Simulation summary

Compound	Space group	Functional	Remark	Total-energy difference E − E_P43212 [meV per atom]
Si (silicon)	P42/mnm, tetragonal	LC-ωPBE	doubtful: it includes the strain energy of another functional's geometry	-27.68